Simulation summary

gas-phase negative ion formation via e⁻ + RuF3 → RuF2⁻ + F by PBE0-D3(BJ)//ωB97X-D3(BJ) (remark: not checked against measurements) => thermochemical threshold energy at 0 K 1.34 eV
gas-phase dissociative ionization e⁻ + SiMe2(NH2)2 → SiMe(NH2)2⁺ + CH3 + 2 e⁻ by ωB97M-V//ωB97X-D3(BJ) (remark: not checked against measurements) => thermochemical threshold energy at 0 K 9.32 eV
the gas-phase dissociative electron attachment e⁻ + BF3(SMe2) → BF2(SMe2) + F⁻ by B2GP-PLYP-D3(BJ)//ωB97X-D3(BJ) (remark: not checked against measurements) => thermochemical threshold energy at 0 K 3.79 eV
reaction SnCl(NH2)(g) + e⁻ → SnCl⁺(g) + NH2(g) + 2e⁻ by ωB97M-V//ωB97X-D3(BJ) (remark: not checked against measurements) => thermochemical threshold energy at 0 K 10.40 eV
gas-phase DEA channel BH2(CH=CH2) + e⁻ → BH2⁻ + C2H3 by r2SCAN-D4//ωB97X-D3(BJ) (remark: not checked against measurements; a ground state's spin is unsure) => thermochemical threshold energy at 0 K 4.21 eV
dissociative (e,2e) reaction of gas-phase GeF2(NH2) leading to neutral GeF(NH2) and the F⁺ ion by r2SCAN-D4//ωB97X-D3(BJ) (remark: not checked against measurements) => thermochemical threshold energy at 0 K 20.85 eV
gas-phase dissociative ionization e⁻ + RuCp(CO)2 → Ru(CO)2 + Cp⁺ + 2 e⁻ by ωB97M-V//ωB97X-D3(BJ) (remark: not checked against measurements) => thermochemical threshold energy at 0 K 12.48 eV
the gas-phase dissociative ionization e⁻ + nPrOH → nPr⁺ (rearranged) + OH + 2 e⁻, parent molecule: 1-propanol by PBE0-D3(BJ)//ωB97X-D3(BJ) => thermochemical threshold energy at 0 K 11.05 eV
dipolar dissociation (DD) channel e⁻ + BiI2 → I⁻ + [BiI]⁺ + e⁻ (gas phase) by CCSD(T)//ωB97X-D3(BJ) (remark: not checked against measurements) => thermochemical threshold energy at 0 K 6.40 eV
dissociative ionization of gaseous Au(CO) by electron impact yielding Au⁺ + CO + 2 e⁻ by PBE0-D3(BJ)//ωB97X-D3(BJ) (remark: not checked against measurements) => thermochemical threshold energy at 0 K 10.04 eV
the gas-phase dissociative electron attachment e⁻ + CF2ClI → CFClI + F⁻ by B2GP-PLYP-D3(BJ)//ωB97X-D3(BJ) (remark: not checked against measurements) => thermochemical threshold energy at 0 K 1.34 eV
the gas-phase ion-pair formation e⁻ + SnHBr → SnBr⁺ + H⁻ + e⁻ by PBE0-D3(BJ)//ωB97X-D3(BJ) (remark: not checked against measurements) => thermochemical threshold energy at 0 K 8.93 eV
gas-phase ion-pair formation e⁻ + Ru(allyl)I(CO) → Ru(allyl)(CO)⁺ + I⁻ + e⁻ by r2SCAN-D4//ωB97X-D3(BJ) (remark: not checked against measurements) => thermochemical threshold energy at 0 K 7.06 eV
Rh(CO)2⁻ + SiH3⁺ ion-pair channel of gas-phase Rh(SiH3)(CO)2 under electron impact by r2SCAN-D4//ωB97X-D3(BJ) (remark: not checked against measurements) => thermochemical threshold energy at 0 K 8.89 eV
gas-phase dissociative ionization e⁻ + ZnMe2(PMe3) → ZnMe(PMe3) + CH3⁺ + 2 e⁻ by PBE0-D3(BJ)//ωB97X-D3(BJ) (remark: not checked against measurements) => thermochemical threshold energy at 0 K 13.01 eV
reaction Ag(N2)(g) + e⁻ → Ag⁻(g) + N2⁺(g) + e⁻ by B2GP-PLYP-D3(BJ)//ωB97X-D3(BJ) (remark: not checked against measurements) => thermochemical threshold energy at 0 K 14.43 eV